Simulation summary

Ga₃AuPd₂Mg₃ [P6̄2m, #189], In substituting for Mg, 1 in 9 by WC (remark: doubtful) -> density of states within about 0.4 eV of the Fermi level 0.293 states/eV per atom
BiRh₁₈P₁₁ [C2, #5] by HSE -> density of states within about 0.4 eV of the Fermi level 0.277 states/eV per atom
Ga₂Ca₂Sr [I4/mmm, #139] by HSE -> density of states within about 0.4 eV of the Fermi level 0.629 states/eV per atom
4H-NbSe₂, Te substituting for Se (site 3 of 4), 1 in 24 by GFN1-xTB (tight binding) (remark: doubtful: it relaxed to a cell whose proportions differ from the given one's by over 8%) -> density of states within about 0.4 eV of the Fermi level 1.099 states/eV per atom